Task: estimate the LAK with a full core hole on r2SCAN geometries result for an O atom (neighbours Ga at 1.96 Å (which has 4 O), In at 2.21 Å (5 O), In at 2.21 Å (5 O), In at 2.23 Å (6 O)) in reduced-density amorphous InGaZnO₄ (ρ = 5.53 g cm⁻³) (pristine structure from quench run 8, 1 eV line broadening, absolute energy scale set by the measured peak of ZnO) (remark: such values missed their lab check; a learned potential made the glass).
Answer: onset of the O K-edge absorption (where the cross-section reaches 0.25 Mb) 531.91 eV, centroid of the O K-edge absorption (over 528 to 548 eV) 538.38 eV, peak energy of the O K-edge absorption (1st of 4 peaks) 533.7 eV, peak energy of the O K-edge absorption (2nd of 4 peaks) 537.1 eV, peak energy of the O K-edge absorption (3rd of 4 peaks) 539.1 eV and peak energy of the O K-edge absorption (4th of 4 peaks) 546.5 eV